Simulation summary

Hf0.6Sn0.4O2 deposited on GaN
functional: r2SCAN with hybrid band edges
remark: a learned potential made the glass; this method failed a lab check: barrier for electrons
CBO (Hf0.6Sn0.4O2 minus GaN): 0.309 eV

amorphous Tb0.7Hf0.3O1N0.43 on 4H-SiC
functional: r2SCAN with hybrid band edges
remark: a learned potential made the glass; this method failed a lab check: barrier for electrons; 4f levels left out
CBO (Tb0.7Hf0.3O1N0.43 minus 4H-SiC): 0.019 eV

Fe (110) (Im-3m) on SrMoO4 (112) (I41/a)
functional: r2SCAN+rVV10 with HSE06 band edges
remark: this method failed a lab check: a barrier's change between two metals on one substrate
electron injection barrier: 0.80 eV
hole injection barrier: 4.38 eV

Ni3Sn4 on AlSb(110)
functional: r2SCAN with HSE06 band edges
remark: this method failed its lab check
electron injection barrier: 0.97 eV
hole injection barrier: 0.60 eV

PdBi2 contact to single-layer phosphorene
functional: r2SCAN+rVV10 with HSE06 band edges
remark: this method failed a lab check: a barrier's change between two contacts, against spectra
electron injection barrier: 0.336 eV
hole injection barrier: 1.181 eV

Tc (10-10) (P63/mmc) on Sr2In2O5 (100) (Ima2)
functional: r2SCAN+rVV10 with HSE06 band edges
remark: this method failed a lab check: a barrier's change between two metals on one substrate
electron injection barrier: 1.30 eV
hole injection barrier: 1.00 eV

Ta0.8Sc0.2O2.3 deposited on 4H-SiC
functional: r2SCAN with hybrid band edges
remark: a learned potential made the glass; this method failed a lab check: barrier for electrons
CBO (Ta0.8Sc0.2O2.3 minus 4H-SiC): 0.412 eV

W on AlN (10-10)
functional: r2SCAN with HSE06 band edges
remark: this method failed its lab check
electron injection barrier: 2.50 eV
hole injection barrier: 3.11 eV